First-principles data

Q: What does RPBE//r2SCAN+rVV10 give for the reaction Al* + 3 F* + 2 pyridine(g) → Al vacancy + AlF3(py)2(g) (py = pyridine) at a top Al atom (originally bonded to 6 F) on 6-coordinate surface site on α-AlF3(01-12) (in-plane supercell area: 1.92 nm2) (remark: not checked against measurements)?
A: The overall reaction energy per atom removed is 1.38 eV.

Task: estimate the HSE06-D3(BJ)//r2SCAN+rVV10 result for the etch step (*Ge)(*GeH)2Ge• + SF4(g) → (*Ge)(*GeH)2GeF + SF3(g) (the dangling bond taking F from SF4) on H-terminated Ge(110) (one H per surface Ge atom) (lateral cell size: 1.36 nm²) (remark: not checked against measurements).
Answer: E_ads = E(surface + reactant) − E(surface) − E(reactant) -0.30 eV